Crystal & Case & Theory & Remark & ⁶⁹Ga isotropic hyperfine coupling [MHz] & b(⁶⁹Ga) (axial hf term, A∥ = a + 2b) [MHz] \\
\hline
gallium(III) nitride & Mg–As complex (Mg_Ga–As_N), charge 0, spin 1/2, about C3v symmetry, nucleus: Ga with 4 N at 1.91 to 1.96 Å, 3.7 Å from the atom with the most spin, mean of 6 alike & DD-PBE0 on HSE06 geometries & the isotropic part lacks core polarization & -7.84 & 0.25 \\